Calculated properties

Ba3LaV3O12 [Cm] by r2SCAN + SOC -> spin-splitting energy ΔE (VB) 0.00 meV, spin-splitting coefficient α_VB 0.05 eV Å, CB spin splitting 0.00 meV
PaNbO5 [P222_1] by r2SCAN + SOC -> spin-splitting energy ΔE (VB) 0.00 meV, spin-splitting coefficient α_VB 0.09 eV Å, CB spin splitting 13 meV
AgZn3InS5 [P1] by r2SCAN + SOC -> spin-splitting energy ΔE (VB) 0.00 meV, CB spin splitting 0.00 meV
BaBi2O6 [P-31m] by r2SCAN + SOC -> spin-splitting energy ΔE (VB) 0.00 meV, spin-splitting coefficient α_VB 0.00 eV Å, CB spin splitting 0.00 meV, spin-splitting coefficient α_CB 0.00 eV Å
K2NaCo(CN)6 [P2_1/c] by r2SCAN + SOC -> spin-splitting energy ΔE (VB) 0.00 meV, spin-splitting coefficient α_VB 0.00 eV Å, CB spin splitting 0.00 meV, spin-splitting coefficient α_CB 0.00 eV Å
Rb2Zn(H2P2O7)2·2H2O [P-1] by r2SCAN + SOC -> spin-splitting energy ΔE (VB) 0.00 meV, spin-splitting coefficient α_VB 0.00 eV Å, CB spin splitting 0.00 meV, spin-splitting coefficient α_CB 0.00 eV Å
Rb2KAlP2 [Ibam] by r2SCAN + SOC -> spin-splitting energy ΔE (VB) 0.00 meV, spin-splitting coefficient α_VB 0.00 eV Å, CB spin splitting 0.00 meV, spin-splitting coefficient α_CB 0.00 eV Å
Cs3NaAu2As2 [Pm] by r2SCAN + SOC -> spin-splitting energy ΔE (VB) 54 meV, CB spin splitting 16 meV, spin-splitting coefficient α_CB 0.39 eV Å
BaBON [P2_1/c] by r2SCAN + SOC -> spin-splitting energy ΔE (VB) 0.00 meV, spin-splitting coefficient α_VB 0.00 eV Å, CB spin splitting 0.00 meV, spin-splitting coefficient α_CB 0.00 eV Å
SrYInBr6 [P-31c] by r2SCAN + SOC -> spin-splitting energy ΔE (VB) 0.00 meV, spin-splitting coefficient α_VB 0.00 eV Å, CB spin splitting 0.00 meV, spin-splitting coefficient α_CB 0.00 eV Å
Ca3Al2As4 [Pnnm] by r2SCAN + SOC -> spin-splitting energy ΔE (VB) 0.00 meV, spin-splitting coefficient α_VB 0.00 eV Å, CB spin splitting 0.00 meV, spin-splitting coefficient α_CB 0.00 eV Å
Tl4AtBr3 [Cmmm] by r2SCAN + SOC -> spin-splitting energy ΔE (VB) 0.00 meV, spin-splitting coefficient α_VB 0.00 eV Å, CB spin splitting 0.00 meV, spin-splitting coefficient α_CB 0.00 eV Å
YSiBO5 [P3_121] by r2SCAN + SOC -> spin-splitting energy ΔE (VB) 0.00 meV, CB spin splitting 0.00 meV
Sr3ZnSi2 [P2_1/c] by r2SCAN + SOC -> spin-splitting energy ΔE (VB) 0.00 meV, spin-splitting coefficient α_VB 0.00 eV Å, CB spin splitting 0.00 meV, spin-splitting coefficient α_CB 0.00 eV Å
AgSCl5 [Imma] by r2SCAN + SOC -> spin-splitting energy ΔE (VB) 0.00 meV, spin-splitting coefficient α_VB 0.00 eV Å, CB spin splitting 0.00 meV, spin-splitting coefficient α_CB 0.00 eV Å
AcCO [C2/m] by r2SCAN + SOC -> spin-splitting energy ΔE (VB) 0.00 meV, spin-splitting coefficient α_VB 0.00 eV Å, CB spin splitting 0.00 meV, spin-splitting coefficient α_CB 0.00 eV Å
K4Ac3BiO8 [R-3m] by r2SCAN + SOC -> spin-splitting energy ΔE (VB) 0.00 meV, spin-splitting coefficient α_VB 0.00 eV Å, CB spin splitting 0.00 meV, spin-splitting coefficient α_CB 0.00 eV Å
orthorhombic Bi2MoO6 by r2SCAN + SOC -> spin-splitting energy ΔE (VB) 0.00 meV, CB spin splitting 46 meV
AgAsSe3F6 [C2/m] by r2SCAN + SOC -> spin-splitting energy ΔE (VB) 0.00 meV, spin-splitting coefficient α_VB 0.00 eV Å, CB spin splitting 0.00 meV, spin-splitting coefficient α_CB 0.00 eV Å
RbCaAlS3 [Cmcm] by r2SCAN + SOC -> spin-splitting energy ΔE (VB) 0.00 meV, spin-splitting coefficient α_VB 0.00 eV Å, CB spin splitting 0.00 meV, spin-splitting coefficient α_CB 0.00 eV Å
CdZnSe2 [Pnma] by r2SCAN + SOC -> spin-splitting energy ΔE (VB) 0.00 meV, spin-splitting coefficient α_VB 0.00 eV Å, CB spin splitting 0.00 meV, spin-splitting coefficient α_CB 0.00 eV Å
KLa2CuSe4 [Cmcm] by r2SCAN + SOC -> spin-splitting energy ΔE (VB) 0.00 meV, spin-splitting coefficient α_VB 0.00 eV Å, CB spin splitting 0.00 meV, spin-splitting coefficient α_CB 0.00 eV Å
RbSrI2Cl [P4/mmm] by r2SCAN + SOC -> spin-splitting energy ΔE (VB) 0.00 meV, spin-splitting coefficient α_VB 0.00 eV Å, CB spin splitting 0.00 meV, spin-splitting coefficient α_CB 0.00 eV Å
C12H18AgN5O3S [Pmn2_1] by r2SCAN + SOC -> spin-splitting energy ΔE (VB) 0.00 meV, CB spin splitting 0.00 meV